BiTeI in P3m1, at 300 K; r2SCAN+rVV10; third-order anharmonic force in classically sampled thermal configurations as a percent of the harmonic force: 20; four-phonon percentage of the total scattering rate of heat-carrying phonons: 11; percent of lattice heat conduction due to interband phonon tunneling: 1